Simulation summary

P4/nmm BaHBr(001) on F-43m CdTe(100); r2SCAN+rVV10 with HSE06 band edges; E<sub>v</sub>(film) - E<sub>v</sub>(substrate) -1.21 eV; E<sub>c</sub>(film) - E<sub>c</sub>(substrate) 1.57 eV
interface of AlSb<sub>0.875</sub>As<sub>0.125</sub> with GaSb<sub>0.9375</sub>P<sub>0.0625</sub>, strained to GaSb (001); HSE06 with spin–orbit coupling; E<sub>c</sub>(second layer) - E<sub>c</sub>(first layer) -0.479 eV; E<sub>v</sub>(first layer) - E<sub>v</sub>(second layer) -0.500 eV; theoretical band gap E<sub>g</sub> of the first layer 1.508 eV; theoretical band gap E<sub>g</sub> of the second layer 0.529 eV
V<sub>3</sub>Pd on a Si(100) substrate; r2SCAN with HSE06 band edges (remark: this method failed its lab check); E<sub>c</sub> − E<sub>F</sub> at the interface 0.53 eV; E<sub>F</sub> − E<sub>v</sub> at the interface 0.59 eV
monolayer WSe<sub>2</sub>/amorphous Hf<sub>0.8</sub>P<sub>0.2</sub>O<sub>2.1</sub> interface; r2SCAN with hybrid band edges (remark: a learned potential made the glass; this method failed its lab check); conduction band offset (insulator relative to the semiconductor) 1.611 eV; valence band offset (hole barrier) 3.583 eV
tetragonal TiGa<sub>3</sub>(112)/orthorhombic GeAsSe(001) junction; r2SCAN+rVV10 (remark: this method failed a lab check: work of separation); work of interfacial separation 0.81 J m-2
TiN on CdS(0001); r2SCAN with HSE06 band edges (remark: this method failed a lab check: a barrier's change between two contacts on one III–V crystal; this method failed a lab check: a barrier's change between two nitrides or other such compounds on Si or Ge); E<sub>c</sub> − E<sub>F</sub> at the interface 0.17 eV; E<sub>F</sub> − E<sub>v</sub> at the interface 2.00 eV
CuAu(101)/Ta<sub>2</sub>C(01−12); r2SCAN+rVV10; work of separation (WoS) 3.40 J m-2; adhesion energy W<sub>ad</sub> (capped at twice the metal's surface energy) 2.81 J m-2; wetting angle 0 degrees; film–substrate separation 1.81 angstrom
crystalline Rh/amorphous ZrO<sub>2</sub>; r2SCAN (remark: a learned potential made the glass); metal work function after separation from the dielectric 5.110 eV; unrelaxed work of adhesion 1.415 J m-2
Re(0001)/SnO<sub>2</sub>(101); r2SCAN+rVV10 (remark: the interface didn't stay intact; this method failed a lab check: a work of adhesion's change between two substrates); work of separation (WoS) 2.59 J m-2; adhesion energy W<sub>ad</sub> (capped at twice the metal's surface energy) 2.59 J m-2; wetting angle 101 degrees
tetragonal Mn<sub>3</sub>Ga(001)/trigonal Si<sub>3</sub>N<sub>4</sub>(10-10) junction; r2SCAN+rVV10 (remark: this method failed a lab check: work of separation); work of interfacial separation 2.77 J m-2
P63mc CuI(10-10) on P-3m1 La2O2Se(0001); r2SCAN+rVV10 with HSE06 band edges; E<sub>v</sub>(film) - E<sub>v</sub>(substrate) 0.55 eV; E<sub>c</sub>(film) - E<sub>c</sub>(substrate) -0.11 eV
LaGe on a H-terminated diamond(100) substrate; r2SCAN with HSE06 band edges (remark: this method failed its lab check); E<sub>c</sub> − E<sub>F</sub> at the interface 2.35 eV; E<sub>F</sub> − E<sub>v</sub> at the interface 2.95 eV
TiO<sub>2</sub>(112) [I4<sub>1</sub>/amd]/orthorhombic SrCaSn(001) interface; r2SCAN+rVV10 with HSE06 band edges; E<sub>v</sub>(film) - E<sub>v</sub>(substrate) -3.77 eV; E<sub>c</sub>(film) - E<sub>c</sub>(substrate) -0.80 eV
hexagonal Hf(0001)/monoclinic Nb<sub>2</sub>O<sub>5</sub>(100) junction; r2SCAN+rVV10 (remark: this method failed a lab check: work of separation); work of interfacial separation 4.76 J m-2
Li on a c-BN(110) substrate; r2SCAN with HSE06 band edges (remark: this method failed its lab check); E<sub>c</sub> − E<sub>F</sub> at the interface 1.87 eV; E<sub>F</sub> − E<sub>v</sub> at the interface 3.91 eV
orthorhombic Cu<sub>3</sub>Sn(100)/wurtzite-derived Zn<sub>2</sub>PN<sub>3</sub>(100) junction; r2SCAN+rVV10 (remark: this method failed a lab check: work of separation); work of interfacial separation 1.37 J m-2
1L-In2Se3-tet/1L-GaS; r2SCAN+rVV10 with HSE06 band edges; E<sub>c</sub>(top layer) - E<sub>c</sub>(bottom layer) -0.460 eV
P42/mnm V8N(110) on Fm-3m NiO(100); r2SCAN+rVV10 (remark: this method failed a lab check: work of separation); work of interfacial separation 4.04 J m-2
1T'-MoTe<sub>2</sub>(001)/AlB2-type YSi<sub>2</sub>(11-20) junction; r2SCAN+rVV10; work of interfacial separation 0.51 J m-2; shortest nearest-neighbour distance across the interface 3.23 angstrom; contact potential difference Φ(film) − Φ(substrate) 0.91 eV
HfZn<sub>2</sub> on a 6H-SiC(000-1) substrate; r2SCAN; interfacial energy γ 0.77 J m-2
fcc Ni(100)/chalcopyrite MgGeP<sub>2</sub>(001) junction; r2SCAN+rVV10; shortest nearest-neighbour distance across the interface 2.13 angstrom
TaN(10-11) [P-6m2] contact on orthorhombic GeS(100); r2SCAN+rVV10 with HSE06 band edges (remark: this method failed a lab check: a barrier's change between two metals on one substrate); E<sub>c</sub> − E<sub>F</sub> at the interface 0.20 eV; E<sub>F</sub> − E<sub>v</sub> at the interface 1.49 eV
cubic SiGe(110)/tetragonal AlGaAs<sub>2</sub>(100) [zincblende (110)] interface, fit 3; r2SCAN+rVV10 (remark: this method missed its lab check); E<sub>v</sub>(film) - E<sub>v</sub>(substrate) 0.52 eV; E<sub>c</sub>(film) - E<sub>c</sub>(substrate) -0.17 eV
I-42d CuBS2(110) on P42/mmc PtS(101); r2SCAN+rVV10; work of interfacial separation 0.48 J m-2; shortest nearest-neighbour distance across the interface 2.03 angstrom; interface dipole Δ -0.34 eV